Pt<sub>3</sub>Sb in #221
functional: r²SCAN
centre of the filled Pt d states: -3.73 eV

L12 HfPt3 in Pm-3m
functional: r²SCAN
centre of the filled Pt d states: -4.46 eV